{"compound": "Ag3Cd2In", "space_group": "P2/c, monoclinic", "system": "start: r²SCAN", "method": "G0W0 from r2SCAN", "lifetime of electrons at 2 eV by G0W0 [fs]": 17.3, "inelastic mean free path of electrons at 2 eV by G0W0 [nm]": 17.6, "lifetime of holes at 2 eV by G0W0 [fs]": 13.3, "inelastic mean free path of holes at 2 eV by G0W0 [nm]": 14.8, "inelastic mean free path of electrons at 5 eV by G0W0 [nm]": 4.2}
{"compound": "TiTa3C4", "space_group": "Pm-3m", "method": "G0W0 from r2SCAN", "lifetime of electrons at 2 eV by G0W0 [fs]": 8.7, "inelastic mean free path of electrons at 2 eV by G0W0 [nm]": 3.9, "inelastic mean free path of electrons at 5 eV by G0W0 [nm]": 1.5, "lifetime of holes at 2 eV by G0W0 [fs]": 14.0, "inelastic mean free path of holes at 2 eV by G0W0 [nm]": 10.1}
{"compound": "PbP", "space_group": "I4mm", "method": "G0W0 from r2SCAN", "lifetime of electrons at 2 eV by G0W0 [fs]": 18.5, "inelastic mean free path of electrons at 2 eV by G0W0 [nm]": 10.3, "inelastic mean free path of electrons at 5 eV by G0W0 [nm]": 2.3, "lifetime of holes at 2 eV by G0W0 [fs]": 4.7, "inelastic mean free path of holes at 2 eV by G0W0 [nm]": 4.1}
{"compound": "HfZrC2", "space_group": "R-3m", "method": "G0W0 from r2SCAN", "lifetime of electrons at 2 eV by G0W0 [fs]": 18.8, "inelastic mean free path of electrons at 2 eV by G0W0 [nm]": 18.3, "inelastic mean free path of electrons at 5 eV by G0W0 [nm]": 3.0, "lifetime of holes at 2 eV by G0W0 [fs]": 14.0, "inelastic mean free path of holes at 2 eV by G0W0 [nm]": 6.1}
{"compound": "Sc3Se4", "space_group": "Pm-3m", "system": "start: r²SCAN", "method": "G0W0 from r2SCAN", "lifetime of electrons at 2 eV by G0W0 [fs]": 3.1, "inelastic mean free path of electrons at 2 eV by G0W0 [nm]": 0.7, "lifetime of holes at 2 eV by G0W0 [fs]": 8.0, "inelastic mean free path of holes at 2 eV by G0W0 [nm]": 4.1, "inelastic mean free path of electrons at 5 eV by G0W0 [nm]": 0.8}
{"compound": "Ga4Sn", "space_group": "R-3m, rhombohedral", "method": "G0W0 from r2SCAN", "lifetime of electrons at 2 eV by G0W0 [fs]": 11.0, "inelastic mean free path of electrons at 2 eV by G0W0 [nm]": 16.5, "inelastic mean free path of electrons at 5 eV by G0W0 [nm]": 3.5, "lifetime of holes at 2 eV by G0W0 [fs]": 10.8, "inelastic mean free path of holes at 2 eV by G0W0 [nm]": 13.6}
{"compound": "PdAg3H", "space_group": "P4/mmm, tetragonal", "method": "G0W0 from r2SCAN", "lifetime of electrons at 2 eV by G0W0 [fs]": 11.7, "inelastic mean free path of electrons at 2 eV by G0W0 [nm]": 12.8, "inelastic mean free path of electrons at 5 eV by G0W0 [nm]": 2.5, "lifetime of holes at 2 eV by G0W0 [fs]": 23.6, "inelastic mean free path of holes at 2 eV by G0W0 [nm]": 5.0}
{"compound": "Sc3Zr2", "space_group": "Cmcm, orthorhombic", "system": "start: r²SCAN", "method": "G0W0 from r2SCAN", "lifetime of electrons at 2 eV by G0W0 [fs]": 3.7, "inelastic mean free path of electrons at 2 eV by G0W0 [nm]": 0.7, "lifetime of holes at 2 eV by G0W0 [fs]": 1.7, "inelastic mean free path of holes at 2 eV by G0W0 [nm]": 0.5, "inelastic mean free path of electrons at 5 eV by G0W0 [nm]": 0.2}
{"compound": "HgBiSb", "space_group": "C2/m, monoclinic", "method": "G0W0 from r2SCAN", "lifetime of electrons at 2 eV by G0W0 [fs]": 8.8, "inelastic mean free path of electrons at 2 eV by G0W0 [nm]": 12.3, "inelastic mean free path of electrons at 5 eV by G0W0 [nm]": 2.5, "lifetime of holes at 2 eV by G0W0 [fs]": 9.4, "inelastic mean free path of holes at 2 eV by G0W0 [nm]": 10.4}
{"compound": "Au4Zn3Al", "space_group": "R-3m", "system": "start: r²SCAN", "method": "G0W0 from r2SCAN", "lifetime of electrons at 2 eV by G0W0 [fs]": 19.3, "inelastic mean free path of electrons at 2 eV by G0W0 [nm]": 24.2, "lifetime of holes at 2 eV by G0W0 [fs]": 22.1, "inelastic mean free path of holes at 2 eV by G0W0 [nm]": 25.5, "inelastic mean free path of electrons at 5 eV by G0W0 [nm]": 4.4}
{"compound": "KMoS", "space_group": "P63/m", "system": "start: r²SCAN", "method": "G0W0 from r2SCAN", "lifetime of electrons at 2 eV by G0W0 [fs]": 2.2, "inelastic mean free path of electrons at 2 eV by G0W0 [nm]": 0.5, "lifetime of holes at 2 eV by G0W0 [fs]": 5.2, "inelastic mean free path of holes at 2 eV by G0W0 [nm]": 0.9, "inelastic mean free path of electrons at 5 eV by G0W0 [nm]": 0.2}
{"compound": "HfN", "space_group": "P6_3/mmc, hexagonal", "system": "start: r²SCAN", "method": "G0W0 from r2SCAN", "lifetime of electrons at 2 eV by G0W0 [fs]": 9.8, "inelastic mean free path of electrons at 2 eV by G0W0 [nm]": 5.8, "lifetime of holes at 2 eV by G0W0 [fs]": 4.9, "inelastic mean free path of holes at 2 eV by G0W0 [nm]": 3.6, "inelastic mean free path of electrons at 5 eV by G0W0 [nm]": 1.0}
{"compound": "WP", "space_group": "P-6m2, hexagonal", "method": "G0W0 from r2SCAN", "lifetime of electrons at 2 eV by G0W0 [fs]": 10.8, "inelastic mean free path of electrons at 2 eV by G0W0 [nm]": 5.8, "inelastic mean free path of electrons at 5 eV by G0W0 [nm]": 1.7, "lifetime of holes at 2 eV by G0W0 [fs]": 12.8, "inelastic mean free path of holes at 2 eV by G0W0 [nm]": 4.4}
{"compound": "LiCuSi", "space_group": "P6_3/mmc, hexagonal", "method": "G0W0 from r2SCAN", "lifetime of electrons at 2 eV by G0W0 [fs]": 11.0, "inelastic mean free path of electrons at 2 eV by G0W0 [nm]": 9.2, "inelastic mean free path of electrons at 5 eV by G0W0 [nm]": 2.3, "lifetime of holes at 2 eV by G0W0 [fs]": 9.0, "inelastic mean free path of holes at 2 eV by G0W0 [nm]": 6.8}
{"compound": "LuPt2Ga2", "space_group": "P-3m1, trigonal", "method": "G0W0 from r2SCAN", "lifetime of electrons at 2 eV by G0W0 [fs]": 16.7, "inelastic mean free path of electrons at 2 eV by G0W0 [nm]": 8.2, "inelastic mean free path of electrons at 5 eV by G0W0 [nm]": 1.3, "lifetime of holes at 2 eV by G0W0 [fs]": 10.7, "inelastic mean free path of holes at 2 eV by G0W0 [nm]": 4.9}
{"compound": "Ca3BiTe2", "space_group": "P-3m1, trigonal", "system": "start: r²SCAN", "method": "G0W0 from r2SCAN", "lifetime of electrons at 2 eV by G0W0 [fs]": 20.1, "inelastic mean free path of electrons at 2 eV by G0W0 [nm]": 11.1, "lifetime of holes at 2 eV by G0W0 [fs]": 5.1, "inelastic mean free path of holes at 2 eV by G0W0 [nm]": 1.4, "inelastic mean free path of electrons at 5 eV by G0W0 [nm]": 1.3}
{"compound": "Ga4GeAs3", "space_group": "P-43m, cubic", "system": "start: r²SCAN", "method": "G0W0 from r2SCAN", "lifetime of electrons at 2 eV by G0W0 [fs]": 29.6, "inelastic mean free path of electrons at 2 eV by G0W0 [nm]": 16.7, "lifetime of holes at 2 eV by G0W0 [fs]": 2.7, "inelastic mean free path of holes at 2 eV by G0W0 [nm]": 1.3, "inelastic mean free path of electrons at 5 eV by G0W0 [nm]": 2.1}
{"compound": "ZrPd5Si", "space_group": "P4/mmm, tetragonal", "method": "G0W0 from r2SCAN", "lifetime of electrons at 2 eV by G0W0 [fs]": 8.4, "inelastic mean free path of electrons at 2 eV by G0W0 [nm]": 3.4, "inelastic mean free path of electrons at 5 eV by G0W0 [nm]": 1.4, "lifetime of holes at 2 eV by G0W0 [fs]": 20.6, "inelastic mean free path of holes at 2 eV by G0W0 [nm]": 5.8}
{"compound": "MgSn2As2", "space_group": "R-3m, rhombohedral", "system": "start: r²SCAN", "method": "G0W0 from r2SCAN", "lifetime of electrons at 2 eV by G0W0 [fs]": 8.4, "inelastic mean free path of electrons at 2 eV by G0W0 [nm]": 5.7, "lifetime of holes at 2 eV by G0W0 [fs]": 13.7, "inelastic mean free path of holes at 2 eV by G0W0 [nm]": 9.2, "inelastic mean free path of electrons at 5 eV by G0W0 [nm]": 1.9}
{"compound": "Pb2SnAs2", "space_group": "R-3m, rhombohedral", "system": "start: r²SCAN", "method": "G0W0 from r2SCAN", "lifetime of electrons at 2 eV by G0W0 [fs]": 10.5, "inelastic mean free path of electrons at 2 eV by G0W0 [nm]": 13.2, "lifetime of holes at 2 eV by G0W0 [fs]": 11.7, "inelastic mean free path of holes at 2 eV by G0W0 [nm]": 8.1, "inelastic mean free path of electrons at 5 eV by G0W0 [nm]": 2.2}
{"compound": "Ta3BC2", "space_group": "Cmcm, orthorhombic", "system": "start: r²SCAN", "method": "G0W0 from r2SCAN", "lifetime of electrons at 2 eV by G0W0 [fs]": 13.2, "inelastic mean free path of electrons at 2 eV by G0W0 [nm]": 7.2, "lifetime of holes at 2 eV by G0W0 [fs]": 11.6, "inelastic mean free path of holes at 2 eV by G0W0 [nm]": 5.1, "inelastic mean free path of electrons at 5 eV by G0W0 [nm]": 1.1}
{"compound": "Sc2AsTe", "space_group": "P6_3/mmc, hexagonal", "system": "start: r²SCAN", "method": "G0W0 from r2SCAN", "lifetime of electrons at 2 eV by G0W0 [fs]": 3.0, "inelastic mean free path of electrons at 2 eV by G0W0 [nm]": 0.7, "lifetime of holes at 2 eV by G0W0 [fs]": 16.5, "inelastic mean free path of holes at 2 eV by G0W0 [nm]": 7.5, "inelastic mean free path of electrons at 5 eV by G0W0 [nm]": 0.6}
{"compound": "Sc3SiCl3", "space_group": "I4_132, cubic", "system": "start: r²SCAN", "method": "G0W0 from r2SCAN", "lifetime of electrons at 2 eV by G0W0 [fs]": 2.8, "inelastic mean free path of electrons at 2 eV by G0W0 [nm]": 0.2, "lifetime of holes at 2 eV by G0W0 [fs]": 5.1, "inelastic mean free path of holes at 2 eV by G0W0 [nm]": 0.5, "inelastic mean free path of electrons at 5 eV by G0W0 [nm]": 0.3}
{"compound": "fluorite-type AuGa2", "method": "G0W0 from r2SCAN", "lifetime of electrons at 2 eV by G0W0 [fs]": 17.6, "inelastic mean free path of electrons at 2 eV by G0W0 [nm]": 18.5, "inelastic mean free path of electrons at 5 eV by G0W0 [nm]": 4.1, "lifetime of holes at 2 eV by G0W0 [fs]": 9.4, "inelastic mean free path of holes at 2 eV by G0W0 [nm]": 9.4}